Simulation summary

According to r2SCAN on r2SCAN+rVV10 geometries, a surface Ni atom (bonded to 4 Si, and to Cl of the adsorbate; 0.1 Å above the adsorbate-free surface's top heavy atom) beside reacted BCl3 (split into BCl2 (on Ni and Si) and Cl (on Si)) on clean (010) face of orthorhombic NiSi (Pnma, shortest axis b) (coverage 0.89 per nm²) (remark: the thin slab distorts; the surface is metastable, as it has a lower form; other products may be lower) has a ground-state QTAIM charge of Ni of -0.29 e and a Bader charge on core-ionised Ni, counting the hole's positive charge of 0.06 e.